| crystal | case | functional | remark | result |
|---|---|---|---|---|
| the 180° domain wall on (010) in polar orthorhombic (Pca21) Hf0.5Zr0.5O2 | with the tetragonal pattern reversed and the polar layers shifted by half a cell, cations ordered in planes that alternate along c, at -2% biaxial strain across the polar axis | LDA on r2SCAN+rVV10 geometries | not checked against measurements | wall energy 322.8 mJ/m²; barrier for the whole wall to move one step (with oxygen staying in its cation tetrahedron) 235.0 mJ/m² |
| 180° (10-10) domain wall in the R3c phase of LiTaO3 | X-type domain wall, biaxial strain -3% (⊥ c) | HSE06 on r2SCAN+rVV10 geometries | not checked against measurements; the cell's two walls differ | wall energy 101.7 mJ/m²; barrier for the whole wall to move one step 19.3 mJ/m² |
| wurtzite Al0.796Sc0.204N, 180° domain wall, (21-30) wall plane | array of kinks spaced 2.5 cells apart on an IDB*, wall moves as the kinks move, one random distribution of the atoms over 216 sites | r2SCAN on r2SCAN+rVV10 geometries | not checked against measurements | wall energy 220 mJ/m² |
| the 180° domain wall on (010) in polar orthorhombic (Pca21) Hf0.929La0.036Ta0.036O2 | with the tetragonal pattern reversed and the polar layers in register, which is locally Pbca, one random arrangement of 168 sites | LDA on r2SCAN+rVV10 geometries | not checked against measurements | wall energy -59 mJ/m² |